Simulation summary

Crystal, Case, Theory, Remark, Result
"O-substituted AlN (P63mc, N-site dopant fraction 1.39%, dopant density 6.7×10²⁰ cm⁻³)", "periodic array of neutral dopants, at the undoped r2SCAN lattice, no spin-orbit coupling", r2SCAN, the same calculation in HSE06 missed its lab check; the Fermi level is uncertain; the sampled k-points may miss some valleys, ε_F − ε_v 5.465 eV; energy upshift ΔE of the fundamental absorption edge 0.662 eV
In2O3 (Ia-3) with Ce on 3.12% of the In sites (9.5×10²⁰ cm⁻³), "periodic array of neutral dopants, site beside 6 O, at the undoped r2SCAN lattice, site symmetry 2, no spin-orbit coupling", LAK on r2SCAN geometries, "the same calculation in HSE06 missed its lab check; another form is close in energy, and other methods may prefer it; dopant states pin the Fermi level, so the carrier count is an estimate", ε_F − ε_v 2.692 eV; energy upshift ΔE of the fundamental absorption edge 0.785 eV; electron optical mass 0.328 m0; ħω_p 1.19 eV
In2O3 (Ia-3) with P on 3.12% of the In sites (9.5×10²⁰ cm⁻³), "periodic array of neutral dopants, site beside 6 O, at the undoped r2SCAN lattice, site symmetry 2, no spin-orbit coupling", r2SCAN, the same calculation in HSE06 missed its lab check, ε_F − ε_v 3.241 eV; energy upshift ΔE of the fundamental absorption edge 1.618 eV; electron optical mass 0.472 m0; ħω_p 2.36 eV
wurtzite CdSe (P63mc) with Al on 2.78% of the Cd sites (4.9×10²⁰ cm⁻³), "periodic array of neutral dopants, at the undoped r2SCAN+rVV10 lattice, no spin-orbit coupling", r2SCAN, the same calculation in HSE06 missed its lab check, ε_F − ε_v 2.183 eV; energy upshift ΔE of the fundamental absorption edge 1.207 eV; electron optical mass 0.335 m0; ħω_p 1.42 eV